CdMg2Se5Zn2 in Imm2, (1 0 0) face, film thickness 8.2 Å by r²SCAN+D3(BJ) => ionization energy 6.19 eV
KNa7O4 in Imm2 by DFT-LDA => electron effective mass 0.29 electron masses
Pt4SSe4Te3 in Pm, neutral Pt vacancy (site 3 of 4), 24-atom supercell, referenced to the pure elements by HSE06 hybrid DFT (remark: doubtful: it includes the strain energy of another functional's geometry) => formation energy 3.10 eV
monoclinic indium niobate, Lu-on-Nb substitution, 1 out of 4 by SCAN+rVV10 => net spin moment of the cell 2 μB, largest spin moment on one atom 0.603 μB
S4SnV in P2/c, freestanding sheet, 2 layers thick by DFT-LDA (remark: doubtful: differences from other cells or methods may come from unequal k-meshes, smearings or other settings) => spin polarisation near the Fermi level 57.60 %
magnesium orthosilicate in Cmc2_1, Se-on-Mg substitution (6-fold site), 1 out of 20 by PET-OMAD-S (machine-learned potential) => substitution energy 7.80 eV
Ag3CsSe2 in C2/m, Cd-on-Ag substitution (next to 6 Ag and 3 Se), 1 out of 18 by r2SCAN meta-GGA => lattice constant a 16.73 Å, lattice constant b 4.406 Å, lattice constant c 9.351 Å, mean distance from the doped site to its 9 nearest neighbours 2.937 Å, change in volume per atom 0.622 %
N4NbTa2Zr in P-6m2, neutral Nb vacancy, 32-atom supercell by r2SCAN meta-GGA => mean outward shift of the defect site's first shell of neighbours 0.054 Å, largest shift of a host atom 0.070 Å
Al6Co2Ni3Rh in Amm2 by WC => density of states within about 0.4 eV of the Fermi level 0.506 states/eV per atom
SeSn2Te in Pmc2_1 by SCAN+rVV10 => formation energy -0.29 eV per atom
NbO4Zr in I4_1md, (1 1 0) face, film thickness 9.6 Å by r2SCAN meta-GGA => ionization energy 4.10 eV
GaSe2TeY4 in P2/m, neutral Ga antisite on the Se site (site 2 of 2), 32-atom supercell by DFT (PBEsol) => density of states within about 0.4 eV of the Fermi level 0.395 states/eV per atom